First-principles data

hydroxylated α-cristobalite SiO2(101) (4.9 OH/nm², single silanols), etch step (*O)3SnF + HCl(g) → (*O)2SnClF···*OH (HCl adding across the Sn-O back bond; Sn in place of the reacting Si atom), 1.63 nm² slab model / HSE06-D3(BJ)//r²SCAN+rVV10 with a CCSD(T) cluster correction (remark: not checked against measurements) / E_ads = E(surface + reactant) − E(surface) − E(reactant) -0.48 eV / E_rxn (product minus isolated reactants) -0.92 eV
interstitially incorporated W in amorphous Ru72B28, geometry-optimized from the largest cavities, site average / PBEsol on r²SCAN geometries (remark: the same calculation in r2SCAN missed its lab check; a learned potential made the glass; single hops understate the barrier to diffusion) / min Em (single hop) 1.97 eV
gaseous CoCp(vtms)(CO), vtms: vinyltrimethylsilane / ωB97M-V//PBE0-D3(BJ) / ground-state spin multiplicity 1
BaAu5 (space group P6/mmm), r2SCAN structure / HSE06 / average Fermi velocity 9.49 ×10⁵ m/s